{"formula": "Au3AgSn3", "sg": "R-3", "xc": "PBEsol", "density of states within about 0.4 eV of the Fermi level [states/eV per atom]": 0.346}
{"formula": "Al₉NiPt₅", "sg": "P3m1", "case": "point defect Va_{Al}× (site 8 of 9), 45-atom host supercell", "xc": "HSE06", "density of states within about 0.4 eV of the Fermi level [states/eV per atom]": 0.212}
{"formula": "NiPtRh₂", "sg": "P4/mmm", "xc": "r²SCAN", "density of states within about 0.4 eV of the Fermi level [states/eV per atom]": 1.141, "spin polarisation near the Fermi level [%]": -34.06, "largest spin moment on one atom [μB]": 1.020}
{"formula": "Ag₃Al₄CuLa₂", "sg": "C222", "case": "point defect Sr_{La}, 1 of 6 replaced", "xc": "r²SCAN", "density of states within about 0.4 eV of the Fermi level [states/eV per atom]": 0.539}
{"formula": "Mo₃S₇SnTe", "sg": "P3m1", "case": "substitutional vanadium impurity at the molybdenum site (site 1 of 3), 1 of 9 replaced", "xc": "r2SCAN+rVV10", "density of states within about 0.4 eV of the Fermi level [states/eV per atom]": 0.135}
{"formula": "NbRu₆Ta₂Ti₃", "sg": "P4mm", "case": "point defect Zr_{Ta} (site 2 of 2), 1 of 4 replaced", "xc": "SCAN", "density of states within about 0.4 eV of the Fermi level [states/eV per atom]": 0.944}
{"formula": "HfNi₄Rh", "sg": "F4̄3m", "case": "point defect Cu_{Rh}, 1 of 4 replaced", "xc": "optB86b-vdW", "density of states within about 0.4 eV of the Fermi level [states/eV per atom]": 1.176}
{"formula": "AlB2-type niobium diboride", "sg": "P6/mmm", "case": "point defect Y_{Nb}, with 12.5% yttrium", "xc": "WC", "density of states within about 0.4 eV of the Fermi level [states/eV per atom]": 0.314}
{"formula": "La₂O₆PdSc", "sg": "C2/m", "case": "point defect Hᵢ×, 30-atom host supercell", "xc": "HSE03", "remark": "doubtful: the average over energy may be far from the value at the Fermi level itself, and can even change the other way", "density of states within about 0.4 eV of the Fermi level [states/eV per atom]": 0.163}
{"formula": "CaInMg", "sg": "P31m", "case": "point defect Ca_{Mg}×, 27-atom host supercell", "xc": "PBEsol", "density of states within about 0.4 eV of the Fermi level [states/eV per atom]": 0.586}
{"formula": "InMg₈", "sg": "I4/mmm", "xc": "BLYP", "density of states within about 0.4 eV of the Fermi level [states/eV per atom]": 0.402}
{"formula": "SrCa5Mg4", "sg": "P4/mmm", "case": "Hf substituting for Ca (site 2 of 3), 1 in 20", "xc": "r²SCAN", "density of states within about 0.4 eV of the Fermi level [states/eV per atom]": 0.892}
{"formula": "O₆Rh₂Sr", "sg": "P3̄1m", "case": "point defect Ni_{Rh}, 1 of 6 replaced", "xc": "PBEsol", "density of states within about 0.4 eV of the Fermi level [states/eV per atom]": 0.689, "spin polarisation near the Fermi level [%]": -3.91, "net spin moment of the cell [μB]": 3.196, "largest spin moment on one atom [μB]": 0.449}
{"formula": "Co₄CuNi₂", "sg": "P3m1", "case": "point defect Ag_{Ni} (site 3 of 4), with 25% silver", "xc": "PBEsol", "density of states within about 0.4 eV of the Fermi level [states/eV per atom]": 0.963, "spin polarisation near the Fermi level [%]": -57.94, "net spin moment of the cell [μB]": 14.66, "largest spin moment on one atom [μB]": 1.739}
{"formula": "Au₂CuSn₃", "sg": "Cmcm", "xc": "OFR2", "density of states within about 0.4 eV of the Fermi level [states/eV per atom]": 0.373}
{"formula": "InGa5N5Sb", "sg": "P3m1", "case": "As substituting for N (site 3 of 5), 1 in 15", "xc": "r²SCAN", "density of states within about 0.4 eV of the Fermi level [states/eV per atom]": 0.117}